compound  space group  system  measured  theory  remark  enthalpy of formation [eV atom⁻¹]
ordered Ga0.8Al0.2P  I-4m2, #119  -  -  PBEsol  -  -0.44
MoNbZr2C4  C2/m, #12  -  -  PBE  -  -0.63
Ga5AlIn2As8  Cm, #8  -  -  AM05  doubtful: it includes the strain energy of another functional's geometry  -0.29
WNbS4  Cm, #8  atomically thin sheet, thickness 1 layer  -  SevenNet-l3i5 (machine-learned potential)  doubtful: it includes the strain energy of another functional's geometry  -0.92
TiO2  P3121  -  TiO2 (phase not stated): formation enthalpy -944.7 kJ/mol (298 K)  PBEsol  -  -3.13
WMoGeSi3  Cm  -  -  r2SCAN  -  -0.27
ordered PtSe0.25S1.75  P3m1, #156  -  -  PBE+D3(BJ)  doubtful: it relaxed to a cell whose proportions differ from the given one's by over 8%  -0.45
WMo2S3Te3  -  atomically thin sheet  -  r2SCAN  doubtful: it includes the strain energy of another functional's geometry  -0.50
InAl5As6  Cm, #8  -  -  PBE  doubtful: it includes the strain energy of another functional's geometry  -0.44
SnIn3Cu2Au2  P3m1, #156  -  -  PBEsol  -  -0.13
PtAg3  Pm-3m  -  -  PBEsol  -  0.01
InAlSc8N10  P2/m, #10  -  -  LAK  doubtful: it includes the strain energy of another functional's geometry  -1.73
Ga3As2Sb  Imm2, #44  -  -  PBE  -  -0.27
HfSSe  P-3m1, #164  -  -  PBE+D3(BJ)  -  -1.52
zinc-blende AlAs  F-43m  -  formation enthalpy -120 kJ/mol  PBE+D3  doubtful: it includes the strain energy of another functional's geometry  -0.51
In5P2AsSb2  R3m, #160  -  -  MACE-MPA-0 (machine-learned potential)  -  -0.15